According to r²SCAN+rVV10, the etch reaction YF3(s) + 3 Hhfac(g) → Y(hfac)3(g) + 3 HF(g) of YF3(s) (space group Pnma) has an overall energy of reaction per atom etched of 2.98 eV.

According to G0W0@r²SCAN, a-Ga-Zn-O with an Ga:Zn atomic ratio of 2:1 (remark: a learned potential made the glass; larger cells give narrower gaps) has a theoretical band gap counting localised tail states as part of the bands of 3.84 eV.